[ωB97X-D3(BJ)] the gas-phase protolysis YCl3 + CH3CH(CH3)OH → Y(CH3CH(CH3)O)Cl2 + HCl: reacting Y-Cl bond length in reactant 1 = 2.43 angstrom, Mayer bond order of the reacting Y-Cl bond in the first reactant = 1.02, Hirshfeld charge of Y in the first reactant = 0.87 e, length of the hydrogen–oxygen bond that reacts in the second reactant = 0.96 angstrom, BO_Mayer(H–O) of the reacting bond in reactant 2 = 0.98